Calculated properties

## 6-atom Bi cluster on the β-Si<sub>3</sub>N<sub>4</sub>(10-10) surface terminated by 4.5 NH<sub>2</sub> and 4.5 NH per nm², prior to any reaction with the substrate
GGA-PBEsol results
remark: the same calculation in r2SCAN+rVV10 missed its lab check
energy of the heaped or upright form less the flat-lying form: -1.98 eV

## Ir_3 on clean monoclinic ZrO<sub>2</sub>(-111), prior to any reaction with the substrate
GGA-PBEsol results
remark: the same calculation in r2SCAN+rVV10 missed its lab check; rests on an intact structure that is metastable against reacting with the surface
energy of the heaped or upright form less the flat-lying form: -0.81 eV

## Bi_4 cluster on the clean GaAs(110) surface, prior to any reaction with the substrate
HSE06+D3(BJ)//r²SCAN+rVV10 results
remark: the same calculation in r2SCAN+rVV10 missed its lab check
energy of the heaped or upright form less the flat-lying form: 0.82 eV

## Rh_6 on clean hexagonal La<sub>2</sub>O<sub>3</sub>(0001), prior to any reaction with the substrate
HSE06+D3(BJ)//r²SCAN+rVV10 results
remark: the same calculation in r2SCAN+rVV10 missed its lab check
energy of the heaped or upright form less the flat-lying form: -0.85 eV

## Bi_3 cluster on the clean RuAl(110) surface, prior to any reaction with the substrate
r²SCAN+rVV10 results
remark: this method missed its lab check; the program warned about an electronic state; the slab's magnetism may be an artefact; the heaped form may be barely stable, or a saddle
energy of the heaped or upright form less the flat-lying form: 2.88 eV

## cluster of 5 Sn atoms on a single layer of 1T-SnS<sub>2</sub>, prior to any reaction with the substrate
GGA-PBEsol results
remark: the same calculation in r2SCAN+rVV10 missed its lab check
energy of the heaped or upright form less the flat-lying form: 0.13 eV

## 6 Zn atoms clustered on an α-cristobalite SiO<sub>2</sub>(101) surface having 4.9 single surface hydroxyls (one OH per Si) per nm², prior to any reaction with the substrate
HSE06+D3(BJ)//r²SCAN+rVV10 results
remark: the same calculation in r2SCAN+rVV10 missed its lab check; the flat form isn't level
energy of the heaped or upright form less the flat-lying form: -0.28 eV

## Re5/Ir(111), prior to any reaction with the substrate
r²SCAN+rVV10 results
remark: this method missed its lab check
energy of the heaped or upright form less the flat-lying form: 0.57 eV

## a 5-atom Nb cluster on bare tetragonal W2N(001), of the β-Mo2N type, unreacted with the surface
r²SCAN+rVV10 results
remark: this method missed its lab check; rests on an intact structure that is metastable against reacting with the surface; the program warned about an electronic state; the slab's magnetism may be an artefact; the surface is metastable, as it has a lower form
energy of the heaped or upright form less the flat-lying form: 0.27 eV

## Mg_6/(2×2)-O/Ru(0001) (θ_O = 0.25 ML, O at hcp sites), prior to any reaction with the substrate
GGA-PBEsol results
remark: the same calculation in r2SCAN+rVV10 missed its lab check; a larger cell may hold a lower, longer shape; rests on an intact structure that is metastable against reacting with the surface
energy of the heaped or upright form less the flat-lying form: 1.94 eV

## Au_n (n = 3) on bare rutile-phase TiO<sub>2</sub>(110), prior to any reaction with the substrate
GGA-PBEsol results
remark: the same calculation in r2SCAN+rVV10 missed its lab check; depends on the slab's thickness
energy of the heaped or upright form less the flat-lying form: -0.37 eV

## In_6 cluster supported on a MoSe<sub>2</sub> monolayer, prior to any reaction with the substrate
r²SCAN+rVV10 results
remark: this method missed its lab check; a larger cell may hold a lower, longer shape
energy of the heaped or upright form less the flat-lying form: 0.03 eV